{"formula": "clean W(110)", "case": "tetrakis(dimethylamido)hafnium adsorbed on a full inhibitor layer of (dimethylamino)trimethylsilane (bound by SiMe3(NMe2) → SiC5H14N* + ½ H2; 2.0 per nm²), less one molecule per cell,, 1.48 nm² supercell", "xc": "r²SCAN+rVV10", "remark": "not checked against measurements", "adsorption energy for molecular (undissociated) adsorption, negative if favorable [eV]": -2.35}